DFT results

## ordered inverse spinel O4SnZn2 (space group P4122, #91), substitutional Bi impurity at the Sn site (BiSn)
r2SCAN with HSE06 band edges results
remark: such peaks were too low in GaN; this method missed its lab check on levels
photoluminescence peak energy for radiative recombination of a valence-band hole with the defect in charge state 0: 1.35 eV

## fluorinated anatase TiO2(101), with 5.2 terminal F and 5.2 bridging F per nm², etch step *TiF2 + HF(g) → *TiF2-F + H (on 1 F) (HF splitting its H-F bond), 1.16 nm² cell
HSE06-D3(BJ)//r2SCAN+rVV10 results
theoretical E_g of the thin slab before reaction, surface states included: 4.07 eV
HOMO level of the slab before the etch step (E_vac = 0): -10.55 eV
E_LUMO (slab, before reaction, vs. vacuum): -6.48 eV
theoretical transition-state bandgap of the thin slab with surface states: 4.07 eV

## dicobalt hexacarbonyl tert-butylacetylene adsorbed on Si0.5Ge0.5(100)-(2×1), with one H on each dimer atom, coverage 0.41 per nm², intact
r2SCAN+rVV10 results
remark: one random arrangement of the alloy
surface preparation energy (distortion to the adsorption geometry): 0.01 eV
E(adsorbate in adsorbed geometry) − E(relaxed free adsorbate): 0.01 eV
adsorbate-surface interaction energy E_int at the adsorbed geometry: -0.64 eV
E_ads,nl (nonlocal dispersion part of the adsorption energy): -0.52 eV

## BCl3 adsorbed on amorphous SiO2 with 2.1 OSiMe3 and 2.1 OH per nm², coverage 0.69 per nm², intact
rev-vdW-DF2//r2SCAN+rVV10 results
remark: not checked against measurements; distant slab atoms move, so it may depend on the cell's size; one small patch, and a learned potential made the glass; the surface is metastable, as it has a lower form; at best metastable, as a reacted form is lower in r2SCAN+rVV10
binding energy to the surface (negative if bound): -0.56 eV

## amorphous Al2O3 with 7.2 OH per nm², reaction O-H* + MoO2Cl2 → O-MoO2Cl* + HCl at a full inhibitor layer of butyltrihydroxysilane (bound by Si(nBu)(OH)3 + OH* → SiC4H11O3* + H2O; 3.6 per nm²), less one molecule per cell,, 1.11 nm² cell
rev-vdW-DF2//r2SCAN+rVV10 results
remark: not checked against measurements; an unconfirmed saddle; one patch of a glass that a learned potential made; the slab has a lower form
transition-state energy relative to the separated reactants: -0.65 eV
E_a from the adsorbed state: 0.18 eV

## substitutional fluorine impurity (F_O) in amorphous In-Ga-Zn-O of composition In:Ga:Zn = 1:2:1, charge +1, as a fluoride ion, with F bonded to Ga at 1.88 Å, Ga at 1.91 Å
r2SCAN meta-GGA results
remark: a learned potential made the glass
highest harmonic wavenumber of the defect with the host atoms frozen: 501 cm⁻¹
net atomic charge of that F from Bader analysis: -0.78 e

## amorphous Si3N4 with 4.3 NH2 and 4.3 NH per nm², carrying the product of Ru(tmm)(CO)3 → Ru(tmm)(CO)2* + CO, reaction Ru(tmm)(CO)2* + H2 → Ru(tmm)(CO)(H2)* + CO, 1.16 nm² cell
r2SCAN+rVV10 results
remark: not checked against measurements; a lower path may exist; its edge-sharing tetrahedra may be unusually reactive; one patch of a glass that a learned potential made; the slab has a lower form
E_a from the adsorbed state: 1.97 eV
transition-state energy relative to the separated reactants: 1.87 eV

## gas-phase reaction [AlH2(OtBu)]2 → 2 AlH2(OtBu)
ωB97M(2)//PBE0-D3(BJ) results
remark: not checked against measurements
dissociation enthalpy (T = 298 K): 255.9 kJ mol⁻¹

## the gas-phase dissociative electron attachment e⁻ + SiClBrI2 → SiClI2⁻ + Br
PBE0-D3(BJ)//ωB97X-D3(BJ) results
remark: not checked against measurements
thermodynamic threshold energy at 0 K: 0.56 eV

## 3C-SiC (space group F-43m), B on C's site, 3C polytype, charge +1, spin 1, about C3v symmetry, nucleus: B with 4 Si at 1.93 to 2.02 Å, part of the defect and with the most spin
PBEsol on HSE06 geometries results
remark: the ground state is unsure
¹¹B Fermi contact term A_iso: 7.70 MHz
A_dip(¹¹B) (A∥ = A_iso + 2A_dip): -7.95 MHz
boron-11 quadrupole coupling constant (QCC): -1.59 MHz
Voronoi atomic spin population ρ: 0.456 electrons

## ε-Cu3Sn (space group Pmmn), r2SCAN structure, axes a < c < b
LAK + Boltzmann transport with a constant mean free path results
remark: the same calculation in r2SCAN missed its lab check
Hall carrier concentration n_H at 295 K (from the magnitude of the mean R_H): 5.22 ×10²² cm⁻³
μ_H/λ at 295 K (mean free path λ in nm): 1.23 cm²/(V s)

## one Rh atom on free-standing monolayer 1H-MoS2 with Nb in place of one Mo
rev-vdW-DF2 on r2SCAN+rVV10 geometries results
remark: the same calculation in r2SCAN+rVV10 missed its lab check
binding energy at the most stable site, relative to the free atom (positive = bound): 3.99 eV
E_TS − E_free atom for penetration through the sheet: -0.22 eV
energy relative to an adatom on the pristine sheet at its deepest site: -0.71 eV
E_TS for penetration vs. adatom on the pristine sheet: 3.07 eV